Q: What does r²SCAN+rVV10 give for orthorhombic CsBa2US5 (Immm)?
A: The zz component of the Cs electric-field-gradient tensor in its principal axis system is 7.43 ×10²¹ V/m², the η_Q(Cs) is 0.18, the Cs quadrupolar coupling magnitude is 0.616 MHz, the position of the highest-frequency peak in the cesium NQR spectrum is 0.132 MHz, the zz component of the Ba electric-field-gradient tensor in its principal axis system is -5.84 ×10²¹ V/m² and the η_Q(Ba) is 0.57.

Q: What does r2SCAN meta-GGA give for tetragonal BaPd2Zn2 (I4/mmm)?
A: The zz component of the Ba electric-field-gradient tensor in its principal axis system is 0.33 ×10²¹ V/m², the η_Q(Ba) is 0.00, the Ba quadrupolar coupling magnitude is 1.86 MHz, the position of the highest-frequency peak in the barium NQR spectrum is 0.931 MHz, the zz component of the Pd electric-field-gradient tensor in its principal axis system is -5.69 ×10²¹ V/m² and the η_Q(Pd) is 0.00.

Q: What does r²SCAN+rVV10 give for orthorhombic Sr8Bi2Sb3 (Cmmm)?
A: The zz component of the Bi electric-field-gradient tensor in its principal axis system is -13.7 ×10²¹ V/m², the η_Q(Bi) is 0.57, the Bi quadrupolar coupling magnitude is 140 MHz and the position of the highest-frequency peak in the bismuth NQR spectrum is 22.7 MHz.

Q: What does r2SCAN meta-GGA give for monoclinic CsCuRuF6 (C2/c)?
A: The zz component of the Cs electric-field-gradient tensor in its principal axis system is -4.53 ×10²¹ V/m², the η_Q(Cs) is 0.44, the Cs quadrupolar coupling magnitude is 0.376 MHz, the position of the highest-frequency peak in the cesium NQR spectrum is 0.079 MHz, the zz component of the Cu electric-field-gradient tensor in its principal axis system is 19.6 ×10²¹ V/m² and the η_Q(Cu) is 0.86.

Task: estimate the r2SCAN meta-GGA result for tetragonal NdMgSn (I4/mmm).
Answer: zz component of the Mg electric-field-gradient tensor in its principal axis system 0.39 ×10²¹ V/m², η_Q(Mg) 0.89, Mg quadrupolar coupling magnitude 1.90 MHz, position of the highest-frequency peak in the magnesium NQR spectrum 0.511 MHz, zz component of the Sn electric-field-gradient tensor in its principal axis system 6.89 ×10²¹ V/m² and η_Q(Sn) 0.00

Q: What does r2SCAN meta-GGA give for tetragonal TbFe2B2 (I4/mmm)?
A: The zz component of the Fe electric-field-gradient tensor in its principal axis system is 0.07 ×10²¹ V/m², the η_Q(Fe) is 0.00, the zz component of the B electric-field-gradient tensor in its principal axis system is 0.96 ×10²¹ V/m², the η_Q(B) is 0.00, the B quadrupolar coupling magnitude is 0.945 MHz and the position of the highest-frequency peak in the boron NQR spectrum is 0.472 MHz.

Q: What does r²SCAN+U+rVV10 give for monoclinic RbTlMn2Br6 (C2/c)?
A: The zz component of the Mn electric-field-gradient tensor in its principal axis system is 3.18 ×10²¹ V/m², the η_Q(Mn) is 0.70, the Mn quadrupolar coupling magnitude is 25.3 MHz and the position of the highest-frequency peak in the manganese NQR spectrum is 7.04 MHz.

Q: What does r²SCAN+U give for orthorhombic BiCrO4 (Cmmm)?
A: The zz component of the Bi electric-field-gradient tensor in its principal axis system is 20.2 ×10²¹ V/m², the η_Q(Bi) is 0.93, the Bi quadrupolar coupling magnitude is 206 MHz, the position of the highest-frequency peak in the bismuth NQR spectrum is 31.8 MHz, the zz component of the Cr electric-field-gradient tensor in its principal axis system is 2.98 ×10²¹ V/m² and the η_Q(Cr) is 0.46.

Q: What does r2SCAN meta-GGA give for Sc3Cu4Ge2 (P-62m)?
A: The zz component of the Sc electric-field-gradient tensor in its principal axis system is -1.50 ×10²¹ V/m², the η_Q(Sc) is 0.40, the Sc quadrupolar coupling magnitude is 7.96 MHz, the position of the highest-frequency peak in the scandium NQR spectrum is 1.68 MHz, the zz component of the Ge electric-field-gradient tensor in its principal axis system is -7.98 ×10²¹ V/m² and the η_Q(Ge) is 0.00.

Task: estimate the r2SCAN meta-GGA result for monoclinic Gd2WO6.
Answer: zz component of the W electric-field-gradient tensor in its principal axis system 28.5 ×10²¹ V/m² and η_Q(W) 0.60

Q: What does r2SCAN meta-GGA give for triclinic Li3AlMo2O6(AsO4)2 (P-1)?
A: The zz component of the Al electric-field-gradient tensor in its principal axis system is -0.98 ×10²¹ V/m², the η_Q(Al) is 0.75, the Al quadrupolar coupling magnitude is 3.49 MHz, the position of the highest-frequency peak in the aluminum NQR spectrum is 0.963 MHz, the zz component of the Mo electric-field-gradient tensor in its principal axis system is -5.39 ×10²¹ V/m² and the η_Q(Mo) is 0.98.

Task: estimate the r2SCAN meta-GGA result for hexagonal SrIr (P63/mmc).
Answer: zz component of the Sr electric-field-gradient tensor in its principal axis system 6.45 ×10²¹ V/m², η_Q(Sr) 0.00, Sr quadrupolar coupling magnitude 47.6 MHz and position of the highest-frequency peak in the strontium NQR spectrum 7.93 MHz

Task: estimate the r2SCAN meta-GGA result for tetragonal Hf2Cu2Ga (P4/mbm).
Answer: zz component of the Hf electric-field-gradient tensor in its principal axis system -24.5 ×10²¹ V/m², η_Q(Hf) 0.42, Hf quadrupolar coupling magnitude 2000 MHz, position of the highest-frequency peak in the hafnium NQR spectrum 421 MHz, zz component of the Cu electric-field-gradient tensor in its principal axis system -2.51 ×10²¹ V/m² and η_Q(Cu) 0.97

Task: estimate the r²SCAN+rVV10 result for monoclinic TlInS (P21/m).
Answer: zz component of the S electric-field-gradient tensor in its principal axis system 1.05 ×10²¹ V/m², η_Q(S) 0.70, S quadrupolar coupling magnitude 1.76 MHz and position of the highest-frequency peak in the sulfur NQR spectrum 0.947 MHz

Task: estimate the r2SCAN meta-GGA result for trigonal Nb3Mn8Si (P3m1).
Answer: zz component of the Si electric-field-gradient tensor in its principal axis system -1.83 ×10²¹ V/m² and η_Q(Si) 0.78

Task: estimate the r2SCAN meta-GGA result for tetragonal VAgAl (P4/nmm).
Answer: zz component of the Al electric-field-gradient tensor in its principal axis system -0.71 ×10²¹ V/m², η_Q(Al) 0.00, Al quadrupolar coupling magnitude 2.53 MHz and position of the highest-frequency peak in the aluminum NQR spectrum 0.759 MHz

Task: estimate the r2SCAN meta-GGA result for tetragonal ScCoNiSi2 (I-4m2).
Answer: zz component of the Si electric-field-gradient tensor in its principal axis system 1.08 ×10²¹ V/m² and η_Q(Si) 0.56

Q: What does r2SCAN meta-GGA give for tetragonal KBrF4 (I4/mcm)?
A: The zz component of the K electric-field-gradient tensor in its principal axis system is 0.89 ×10²¹ V/m², the η_Q(K) is 0.00, the K quadrupolar coupling magnitude is 1.30 MHz, the position of the highest-frequency peak in the potassium NQR spectrum is 0.651 MHz, the zz component of the Br electric-field-gradient tensor in its principal axis system is -160 ×10²¹ V/m² and the η_Q(Br) is 0.00.

Q: What does r2SCAN meta-GGA give for Y3Mg3CuAgAu (P-6)?
A: The zz component of the Y electric-field-gradient tensor in its principal axis system is 3.18 ×10²¹ V/m², the η_Q(Y) is 0.36, the zz component of the Mg electric-field-gradient tensor in its principal axis system is -0.30 ×10²¹ V/m², the η_Q(Mg) is 0.05, the Mg quadrupolar coupling magnitude is 1.46 MHz and the position of the highest-frequency peak in the magnesium NQR spectrum is 0.438 MHz.

Task: estimate the r²SCAN+rVV10 result for triclinic C12H12BN8Tl (P-1).
Answer: zz component of the Tl electric-field-gradient tensor in its principal axis system -19.1 ×10²¹ V/m², η_Q(Tl) 0.14, zz component of the B electric-field-gradient tensor in its principal axis system -0.102 ×10²¹ V/m², η_Q(B) 0.94, B quadrupolar coupling magnitude 0.100 MHz and position of the highest-frequency peak in the boron NQR spectrum 0.057 MHz

Task: estimate the r2SCAN meta-GGA result for orthorhombic Sc2Ni2Si (Immm).
Answer: zz component of the Sc electric-field-gradient tensor in its principal axis system 2.22 ×10²¹ V/m², η_Q(Sc) 0.90, Sc quadrupolar coupling magnitude 11.8 MHz, position of the highest-frequency peak in the scandium NQR spectrum 2.31 MHz, zz component of the Ni electric-field-gradient tensor in its principal axis system 5.05 ×10²¹ V/m² and η_Q(Ni) 0.02

Task: estimate the r2SCAN meta-GGA result for RbCa(NH2)3 (C2/c).
Answer: zz component of the Rb electric-field-gradient tensor in its principal axis system 6.73 ×10²¹ V/m², η_Q(Rb) 0.18, Rb quadrupolar coupling magnitude 21.7 MHz, position of the highest-frequency peak in the rubidium NQR spectrum 10.9 MHz, zz component of the Ca electric-field-gradient tensor in its principal axis system -2.96 ×10²¹ V/m² and η_Q(Ca) 0.37

Task: estimate the r²SCAN+U result for trigonal Tl3CdNp2O9 (P-3m1).
Answer: zz component of the Cd electric-field-gradient tensor in its principal axis system -0.94 ×10²¹ V/m² and η_Q(Cd) 0.00

Task: estimate the r²SCAN+rVV10 result for orthorhombic K2ZnPo2 (Ibam).
Answer: zz component of the K electric-field-gradient tensor in its principal axis system 0.76 ×10²¹ V/m², η_Q(K) 0.82, K quadrupolar coupling magnitude 1.11 MHz, position of the highest-frequency peak in the potassium NQR spectrum 0.616 MHz, zz component of the Zn electric-field-gradient tensor in its principal axis system 0.45 ×10²¹ V/m² and η_Q(Zn) 0.39